Simulation summary

r²SCAN + T-matrix and Boltzmann transport run on AlN, As atom occupying an Al lattice site, q = -1, S = 1/2, no electron-phonon scattering, defect density 1e20 cm⁻³, orientational average (remark: this method missed its lab check on dopants that give free carriers; the defect's scattering is probably a little low; leaves out scattering by the defect's spin or reorientation) finished: LTC at 300 K with the defect modelled solely by changes in interatomic force constants = 130 W/(m K)
HSE06 (partly with r²SCAN force constants) + T-matrix and Boltzmann transport run on β-Ga2O3, Au atom occupying a Ga lattice site, octahedral Ga position, charge q = 0, defect density 1e20 cm⁻³, cell setting with b < c < a (remark: the same calculation in r2SCAN missed its lab check) finished: a-axis phonon thermal conductivity at 300 K = 10.4 W/(m K), phonon thermal conductivity in the b direction at 300 K = 15.9 W/(m K), κ_ph (⊥ ab, T = 300 K) = 13.6 W/(m K)
PBEsol (partly with r²SCAN force constants) + T-matrix and Boltzmann transport run on C in Fd-3m, #227, substitutional Ba dopant, -2 charge state, 1 × 10²⁰ defects per cm³, excluding phonon scattering by free carriers (remark: the same calculation in r2SCAN missed its lab check on dopants that give free carriers; from a small supercell, whose images affect the defect strongly) finished: phonon thermal conductivity k_ph at 300 K for a Casimir length of 20 nm = 58.8 W/(m K), phonon thermal conductivity k_ph at 300 K for a Casimir length of 100 nm = 146 W/(m K), phonon thermal conductivity k_ph at 300 K for a Casimir length of 1000 nm = 254 W/(m K)
PBEsol (partly with r²SCAN force constants) + T-matrix and Boltzmann transport run on ZnInGaO4 in R3m, Ag on Ga's site, ordered model, neutral, 1e20 defects/cm³ (remark: the same calculation in r2SCAN missed its lab check; the real, disordered material conducts heat much less well) finished: 300 K lattice thermal conductivity k_⊥c = 20.1 W/(m K), lattice contribution to the thermal conductivity in the c direction at 300 K = 15.0 W/(m K)
r²SCAN + T-matrix and Boltzmann transport run on Si, substitutional S dopant, charge q = 0, n_def = 1×10²⁰ cm⁻³ (remark: this method missed its lab check; rough, as its electronic state depends on the k-points; sensitive to a small gap between the defect's levels) finished: phonon thermal conductivity at 300 K with the defect's mass mismatch but unchanged force constants = 163 W/(m K), LTC at 300 K with the defect modelled solely by changes in interatomic force constants = 59.0 W/(m K)
r²SCAN + T-matrix and Boltzmann transport run on rutile O2Sn, Al atom occupying a Sn lattice site, uncharged defect with 1 unpaired spin, mean over directions (remark: this method missed its lab check; leaves out scattering by the defect's spin or reorientation; sensitive to a small gap between the defect's levels) finished: κ_ph (T = 300 K, n_def = 1 × 10¹⁷ cm⁻³) = 47.1 W/(m K), lattice thermal conductivity at 300 K for a defect concentration of 1 × 10¹⁸ cm⁻³ = 46.9 W/(m K), phonon thermal conductivity at 300 K and a defect density of 1 × 10¹⁹ cm⁻³ = 44.6 W/(m K), lattice thermal conductivity κ_L (300 K, 1e20 defects/cm³) = 32.2 W/(m K), 300 K lattice thermal conductivity at a defect density of 1E21 cm-3 = 13.6 W/(m K)
HSE06 (partly with r²SCAN force constants) + T-matrix and Boltzmann transport run on α-Al2O3, vanadium atom occupying an Al lattice site, +2 charge state, 1 × 10²⁰ defects per cm³, excluding phonon scattering by free carriers (remark: the same calculation in r2SCAN missed its lab check on dopants that give free carriers; the defect's scattering is probably a little low) finished: 300 K lattice thermal conductivity k_⊥c = 30.2 W/(m K), lattice contribution to the thermal conductivity in the c direction at 300 K = 31.7 W/(m K)
PBEsol (partly with r²SCAN force constants) + T-matrix and Boltzmann transport run on 4H-CSi, Fe atom occupying a C lattice site, 4H polytype, quasi-cubic (k) C site, charge state +1, 1 unpaired electron, Fe relaxed off-site into an interstitial-beside-vacancy configuration, no free-carrier scattering, direction-averaged (remark: the same calculation in r2SCAN missed its lab check on dopants that give free carriers; the defect's scattering is probably a little low; leaves out scattering by the defect's spin or reorientation; may not be converged in the phonon mesh; rough, as it's largely extrapolated to long waves; from a small supercell, whose images affect the defect strongly) finished: 300 K lattice thermal conductivity at a defect density of 1E21 cm-3 = 42.0 W/(m K)
PBEsol (partly with r²SCAN force constants) + T-matrix and Boltzmann transport run on zinc-blende ZnSe in F-43m, Al on Zn's site, charge +1, no free-carrier scattering, 1e20 defects/cm³ (remark: the same calculation in r2SCAN missed its lab check on dopants that give free carriers; the defect's scattering is probably a little low) finished: phonon thermal conductivity k_ph at 300 K for a Casimir length of 20 nm = 3.52 W/(m K), phonon thermal conductivity k_ph at 300 K for a Casimir length of 100 nm = 6.96 W/(m K), phonon thermal conductivity k_ph at 300 K for a Casimir length of 1000 nm = 12.3 W/(m K)
r²SCAN + T-matrix and Boltzmann transport run on GaN, Nb atom occupying a Ga lattice site, q = +1, S = 1/2, no electron-phonon scattering, defect density 1e20 cm⁻³, orientational average (remark: this method missed its lab check on dopants that give free carriers; leaves out scattering by the defect's spin or reorientation) finished: phonon thermal conductivity at 300 K with the defect's mass mismatch but unchanged force constants = 208 W/(m K)
HSE06 (partly with r²SCAN force constants) + T-matrix and Boltzmann transport run on β-Si3N4 in P63/m, P on Si's site, charge -3, P relaxed off the site, like an interstitial beside a vacancy, no free-carrier scattering, 1e20 defects/cm³, averaged over directions (remark: the same calculation in r2SCAN missed its lab check on dopants that give free carriers; the defect's scattering is probably a little low; may not be converged in the phonon mesh; this method makes the pure crystal's conductivity far too high) finished: LTC at 300 K with the defect modelled solely by changes in interatomic force constants = 84.4 W/(m K)
PBEsol (partly with r²SCAN force constants) + T-matrix and Boltzmann transport run on OZn, Ce atom occupying a Zn lattice site, +2 charge state, 1 × 10²⁰ defects per cm³, excluding phonon scattering by free carriers (remark: the same calculation in r2SCAN missed its lab check on dopants that give free carriers; the defect's scattering is probably a little low) finished: 300 K lattice thermal conductivity k_⊥c = 21.5 W/(m K), lattice contribution to the thermal conductivity in the c direction at 300 K = 22.5 W/(m K)
r²SCAN + T-matrix and Boltzmann transport run on m-HfO2, Cr atom occupying a Hf lattice site, q = -1, S = 3/2, n_def = 1×10²⁰ cm⁻³, without phonon–carrier scattering, orientational average (remark: this method missed its lab check on dopants that give free carriers; the defect's scattering is probably a little low; leaves out scattering by the defect's spin or reorientation; the host's anharmonic force constants fit less well than usual) finished: LTC at 300 K with the defect modelled solely by changes in interatomic force constants = 11.9 W/(m K)
PBEsol (partly with r²SCAN force constants) + T-matrix and Boltzmann transport run on MgO in Fm-3m, V on Mg's site, charge +1, 2 unpaired electrons, no free-carrier scattering, 1e20 defects/cm³ (remark: the same calculation in r2SCAN missed its lab check on dopants that give free carriers; the defect's scattering is probably a little low; leaves out scattering by the defect's spin or reorientation; sensitive to a small gap between the defect's levels) finished: LTC at 300 K with the defect modelled solely by changes in interatomic force constants = 50.3 W/(m K)
r²SCAN + T-matrix and Boltzmann transport run on Ge, substitutional S dopant, +2 charge state, 1 × 10²⁰ defects per cm³, excluding phonon scattering by free carriers (remark: this method missed its lab check on dopants that give free carriers) finished: phonon thermal conductivity k_ph at 300 K for a Casimir length of 20 nm = 7.31 W/(m K), phonon thermal conductivity k_ph at 300 K for a Casimir length of 100 nm = 14.8 W/(m K), phonon thermal conductivity k_ph at 300 K for a Casimir length of 1000 nm = 26.4 W/(m K)
r²SCAN + T-matrix and Boltzmann transport run on wurtzite BeO in P63mc, #186, As interstitial, direction-averaged, q = +3, n_def = 1e20 cm⁻³, carrier-phonon scattering not included (remark: this method missed its lab check on dopants that give free carriers; the defect's scattering is probably a little low) finished: κ_lat at 300 K with defect-induced IFC changes alone (defect mass set to zero) = 117 W/(m K)